Computed values

Task: estimate the ωB97X-D3(BJ) result for gaseous TaCl4(hfac)⁺ (doublet, cation of: tetrachloro(hexafluoroacetylacetonato)tantalum).
Answer: highest Hirshfeld spin population on one Cl atom 0.02 and Hirshfeld spin population on the hexafluoroacetylacetonato ligand 0.97

Task: estimate the r2SCAN+rVV10 result for the band of the C-C stretch of CH bonded to two C and Ir (mixed with the bend of CH bonded to two C and Ir; the lower in wavenumber of 2 such; one mode per cell) at the reacting site after the step RuCp2 → Ru(C5H5)* + C5H5* on Ir(111) with 0.25 ML of O in fcc hollows, (2×2) (computational cell 1.0 nm² in area) (remark: not checked against measurements; the product may have lower forms).
Answer: infrared intensity (per cell, field normal to the surface) 0.2 km/mol

Q: What does r2SCAN+rVV10 give for the band of the bend of OH bonded to Si (the lower in wavenumber of 2 such; 2 modes per cell) at the reacting site before the step Al-O-H* + HfCl4 → Al-O-HfCl3* + HCl (earlier: AlMe3 monomer binds at O-H and loses Me as CH4, then H2O replaces the grafted group's Me with OH, releasing CH4 (twice)) on α-cristobalite SiO2(101) with 4.9 single silanols per nm² (1.6 nm² cell) (remark: such values missed their lab check in r2SCAN+rVV10; less sure, as it couples to atoms that were held)?
A: The harmonic wavenumber (intensity-weighted mean) is 849 cm-1 and the harmonic wavenumber with D in place of H is 665 cm-1.

Q: What does optB88-vdW//rev-vdW-DF2 give for the reaction Co(tmeda)Cl2* → Co(CH3N(CH3)CH2CHN(CH3)CH3)Cl2* + H* on Si-terminated CoSi2(111) precovered with 8.1 Cl per nm² (1.49 nm² cell, tmeda: tetramethylethylenediamine) (remark: the same calculation in rev-vdW-DF2 missed its lab check on clean surfaces' barriers; the surface itself rearranges; the barrier may be far too high, as the path may not begin at the reactant's lowest pose)?
A: The activation barrier from the adsorbed reactant is 2.33 eV.

Task: estimate the r2SCAN molecular dynamics result for the recoil ejection of SiBr from the surface of H-terminated Si(100)-(2×1) (initially one H per dimer atom) with 5.1 H atoms per nm² replaced by Br (SiBr with 3 Si-Si bonds to the surface given 17.54 eV of translational energy straight out along the normal, its Si starting 2.08 Å under the highest atom, single run in a 1.18 nm² cell at 0 K).
Answer: rise of the SiBr (at 76.58 fs) 3.52 Å, rise of the SiBr (at 89.65 fs) 4.03 Å and rise of the SiBr (at 102.85 fs) 4.52 Å

Q: What does r2SCAN+rVV10 give for ZrO2:(Si,Ce) in the polar Pca2₁ phase, on 3.12% and 3.12% of cation sites respectively (zero external stress, random alloy modelled by one Zr30SiCeO64 SQS) (remark: not checked against measurements)?
A: The lattice constant a is 5.288 Å, the lattice constant b is 5.058 Å and the lattice constant c is 5.085 Å.

Task: estimate the HSE06 + one-dimensional multiphonon theory result for a gold dopant on a gallium site in monoclinic gallium oxide (6-fold O-coordinated Ga site, mean distance 2.00 Å, total magnetic moment 1 μB for q = -1 and 0 μB for q = -2) (remark: it has rearranged away from the named sites; a lower electronic state was found; one vibration describes it poorly; such values missed their lab check badly, and real capture can be far faster).
Answer: direct multiphonon capture cross-section at 300 K (electron capture at charge -1) 1.9e-24 cm², direct multiphonon capture cross-section at 450 K (electron capture at charge -1) 5.8e-22 cm² and direct multiphonon capture coefficient at 300 K (electron capture at charge -1) 4.2e-17 cm³/s

Q: What does PBEsol at r2SCAN's lattice give for a pair made of a carbon dopant on an oxygen site and a calcium dopant on a zirconium site in baddeleyite (zirconia) (charge -2, at a 3-fold site of O, C1 symmetry, atom: the defect's C, with 1 O and 3 Zr as neighbours)?
A: The single-atom (Einstein) wavenumber (stiffest axis, with all other atoms held) is 730 cm-1.

Q: What does r2SCAN ΔSCF on r2SCAN+rVV10 geometries give for a C atom (bonded to 3 H and C; one of 3 alike) of intact adsorbed tBuOH on amorphous HfO2 surface at a coverage of 6.7 OH per nm² (θ = 0.84 nm⁻²) (remark: its lab check passed, but had no case like this; one small patch, and a learned potential made the glass)?
A: The core-level C 1s binding energy (from the vacuum level of the adsorbate-free surface, calibrated to one measured line) is 289.76 eV.

Q: What does r2SCAN-D4/SMD//B3LYP-D4 with no outer waters give for the addition of neutral C4H6O6 to [VO(OH)3] yielding [VO(C4H4O6)(OH)(H2O)2] in aqueous medium (ligand, in any protonation state: L-tartrate) (remark: not checked against measurements, and ωB97M-V/SMD's mean absolute error on binding constants is 9.3 log units)?
A: The log10 of the equilibrium constant at 25 °C is 0.0.

Q: What does B3LYP-D4/C-PCM give for the sixth intermediate in the aqueous cleavage of the Ge-O bond of Ge(OH)3-OSiH3 (a cluster model of SiGe's oxide) by oxalic acid (3 further explicit waters, etchant at 1 mol/L, associative path; at this point: adduct)?
A: The Ge-O distance (bond to the leaving group) is 2.112 Å.

Task: estimate the r2SCAN meta-GGA result for a carbon dopant on an oxygen site in wurtzite zinc oxide (P63mc) (overall spin moment 2 μB when the defect charge is 0, 1 μB when it is -1) (remark: one charge would lose its carrier to a band; such values missed their lab check).
Answer: relaxation energy (charge 0, from the geometry of charge -1) 0.57 eV, Huang Rhys factor (charge 0, from the geometry of charge -1) 20, effective phonon energy (charge 0, along the 0/-1 configuration coordinate) 21 meV, relaxation energy (charge -1, from the geometry of charge 0) 0.56 eV, Huang Rhys factor (charge -1, from the geometry of charge 0) 19 and effective phonon energy (charge -1, along the 0/-1 configuration coordinate) 21 meV

Task: estimate the r2SCAN with semicore states result for an In atom (bonded to 6 O at 2.07 to 2.63 Å) in amorphous In-Zn mixed oxide with a molar In-to-Zn ratio of 5:1 (defect-free quenched configuration #4) (remark: such values missed their lab check, which had only other elements; a learned potential made the glass).
Answer: quadrupole coupling C_Q of ¹¹⁵In -349 MHz

Task: estimate the r2SCAN meta-GGA result for Er on Be's site in wurtzite BeO (P63mc).
Answer: unpaired electrons outside 4f shells (charge +1) 0.0, unpaired electrons outside 4f shells (charge 0) 1, unpaired electrons outside 4f shells (charge -1) 0.0, unpaired electrons outside 4f shells (charge -2) 1 and unpaired electrons outside 4f shells (charge -3) 0.0

Task: estimate the r2SCAN+rVV10 result for a hydrogen dopant on a selenium site in rhombohedral bismuth selenide (R-3m) (6c Wyckoff site, 3 Bi neighbors, mean distance 2.85 Å).
Answer: Bader charge of the H atom (defect charge +1) -0.37 e

Task: estimate the PBEsol ΔSCF on r2SCAN+rVV10 geometries result for a surface Co atom (bonded to H and 9 Co, and to Si of the adsorbate; 0.1 Å above the adsorbate-free surface's top heavy atom; one of 2 alike) beside the adsorbed product of the step SiH3(NiPr2) → SiH3* + NiPr2* on bare Co(0001) (coverage 1.19 per nm²) (remark: its lab check passed, but had no case like this; the product may have lower forms; about the mean of a spin-split line).
Answer: core-level Co 2p3/2 binding-energy shift (relative to the substrate's own line) -0.04 eV

Task: estimate the PBE0-D3(BJ)//ωB97X-D3(BJ) result for the gas-phase dissociative ionization e⁻ + B(NMe2)2 → B(NMe2) + NMe2⁺ (rearranged) + 2 e⁻ (remark: not checked against measurements).
Answer: thermochemical threshold energy at 0 K 9.35 eV

Task: estimate the RPBE + transition-state theory with a kT/h prefactor result for a dangling bond on an O atom bonded to two Hf, near the interface between amorphous HfO2 and 1L MoS2 (1.2 Å into the amorphous HfO2 from interface 1, total charge 0, reaction: O-H → bare O + H on a nearby anion) (remark: one path at one site in one model; the products have a lower arrangement; not checked against measurements).
Answer: log10 of the zero-point-corrected reverse rate per second (at 125 °C) 10.9 and log10 of the zero-point-corrected reverse rate per second (at 400 °C) 12.0

Task: estimate the transition-state theory on RPBE with PBEsol's prefactor result for isolated Zn(ads) at step B (triangular microfacet) of Ru(0001) (remark: the same calculation in r2SCAN+rVV10 missed its lab check on barriers).
Answer: rate per path of descending the step by a hop (25 °C) 9.9e+06 s⁻¹, rate per path of descending the step by a hop (100 °C) 1.2e+08 s⁻¹, rate per path of descending the step by a hop (250 °C) 2.1e+09 s⁻¹ and rate per path of descending the step by a hop (400 °C) 1e+10 s⁻¹

Task: estimate the transition-state theory with Eckart tunneling on ωB97M-V//ωB97X-D3(BJ) result for the gas-phase silylation Pt(CH3)2(cod) + SiHCl3 → Pt(SiCl3)(CH3)(cod) + CH4 (cod: 1,5-cyclooctadiene) (remark: not checked against measurements).
Answer: log10 of the rate constant in cm³ molecule⁻¹ s⁻¹ (100 °C, high-pressure limit) -24.3, log10 of the rate constant in cm³ molecule⁻¹ s⁻¹ (200 °C, high-pressure limit) -22.5, log10 of the rate constant in cm³ molecule⁻¹ s⁻¹ (300 °C, high-pressure limit) -21.4 and log10 of the rate constant in cm³ molecule⁻¹ s⁻¹ (400 °C, high-pressure limit) -20.6

Task: estimate the DFT (PBEsol) result for the band of the less bonded S-H stretch of hydrogen-bonded SH2 bonded to Zn (the higher in wavenumber of 2 such; one mode per cell) at the reacting site after the step S-H* + SiMe3(NMe2) → S-SiMe3* + HNMe2 on ZnS(110) (B3 structure) with a partially dissociated H2S layer (1:1 with surface Zn, one-third present as SH + H) (computational cell 1.2 nm² in area) (remark: the product may have lower forms).
Answer: harmonic wavenumber 2369 cm-1

Task: estimate the PBEsol on r2SCAN geometries result for osmium diffusing by the vacancy mechanism in nickel monoaluminide (Pm-3m) (Ni sublattice, paired with V_Ni, rich limits at the elemental references or the onset of spontaneous vacancy formation, other compounds not considered) (remark: the same calculation in r2SCAN missed its lab check; diffusion in real samples may be far faster).
Answer: activation energy of diffusion with equilibrium vacancies (Ni-rich) 4.81 eV and activation energy of diffusion with equilibrium vacancies (Al-rich) 3.69 eV

Task: estimate the r2SCAN meta-GGA result for GaAlAs2 (P-4m2) with O on 1.56% of the As sites (3.4×10²⁰ cm⁻³) (ordered alloy, periodic array of neutral dopants, at the undoped r2SCAN lattice, site symmetry mm2, no spin-orbit coupling) (remark: not checked against measurements; another form is close in energy, and other methods may prefer it; other states lie between the host-like edges).
Answer: calculated change in the band gap on doping (between the host-like band edges) 0.064 eV

Q: What does harmonic transition-state theory on rev-vdW-DF2 give for the reaction Ni(NO)* → Ni* + NO* on Ni/Si-terminated NiSi(010) (axes b < a < c) (remark: this method missed its lab check on barriers)?
A: The log10 of the forward rate constant in s⁻¹ (200 °C) is 7.7, the log10 of the forward rate constant in s⁻¹ (300 °C) is 8.6, the log10 of the forward rate constant in s⁻¹ (400 °C) is 9.2 and the log10 of the backward rate constant in s⁻¹ (300 °C, per site at unit coverages) is 4.4.